First-principles data

Task: estimate the PBEsol on HSE06 geometries result for N at the O position adjacent to Zn at the Sn position in rutile SnO2 (space group P42/mnm, no. 136) (charge -2, spin 1/2, about C2v symmetry, nucleus: Sn with 5 O at 2.07 to 2.10 Å and 1 N at 2.08 Å, 2.08 Å from the atom with the most spin, mean of 2 alike) (remark: the isotropic part lacks core polarization).
Answer: a_iso(¹¹⁹Sn) 539 MHz and axial component b of the tin-119 hyperfine tensor (A∥ = A_iso + 2b) 8.11 MHz

Task: estimate the PBEsol on HSE06 geometries result for Sn on Hf's site next to Ti on Hf's site in monoclinic HfO2 (space group P21/c) (charge +1, spin 1/2, about C1 symmetry, nucleus: Sn with 7 O at 2.03 to 2.37 Å, part of the defect, 2.27 Å from the atom with the most spin) (remark: the isotropic part lacks core polarization).
Answer: a_iso(¹¹⁹Sn) 109 MHz and axial component b of the tin-119 hyperfine tensor (A∥ = A_iso + 2b) 2.64 MHz